Calculated properties

We ran r2SCANh on ordered Hg₀.₄Zn₀.₆Se [Cm, monoclinic] and found that its theoretical largest energy gap near the Fermi level is 0.767 eV and its theoretical HOMO-LUMO gap is 0.767 eV. We ran PET-OMat-S (machine-learned potential) on Sc_Co⁰ in PtCo₃Sc₂ [P6₃/mmc, hexagonal] (36-atom simulation cell, with respect to the elemental phases) and found that its formation energy E_f is 0.56 eV. When TbMg₃ [Fm3̄m, cubic] is calculated with r²SCAN, the maximum local spin moment is 5.780 μ_B. We ran r²SCAN on Fe_Al in AlCa₃O [Pm3̄m, cubic] (dopant: Fe, 25%) and found that its D(E) averaged from about 0.4 eV below to about 0.4 eV above E_F is 0.468 states/eV per atom, its spin polarization near the Fermi level is 1.72 %, its total spin moment per cell is 5.753 μ_B and its maximum local spin moment is 3.599 μ_B. We ran HISS on the (311) facet of L12 Ni₃Pt (4.3 Å thick layer) and found that its theoretical band gap is 0.00 eV. We ran DFT-LDA on TaMo₂VS₈ [Imm2, orthorhombic] and found that its D(E) averaged from about 0.4 eV below to about 0.4 eV above E_F is 0.373 states/eV per atom, its spin polarization near the Fermi level is -2.47 % and its maximum local spin moment is 0.446 μ_B. We ran r²SCAN on the (110) surface of CoPdZn2 [P4/mmm] (6.2 Å film) and found that its net magnetic moment μ is 0.34 Bohr magnetons per atom. When the (110) facet of Zn₃AuCa [Cmcm, orthorhombic] (10.2 Å thick layer) is calculated with SevenNet-0 (machine-learned potential), the E_surf is 0.61 J m⁻².